1. Li$_{2}$Be$_{2}$PAs in P4mm, no. 99: PET-OMat-S (machine-learned potential) stiffness matrix element C44 43.50 GPa, Hill-averaged Poisson ratio 0.189, aggregate compressional wave velocity V$_{P}$ 6.485 km s⁻¹, transverse acoustic velocity v$_{T}$ in polycrystalline form 4.017 km s⁻¹, θ$_{D}$^el 551.2 K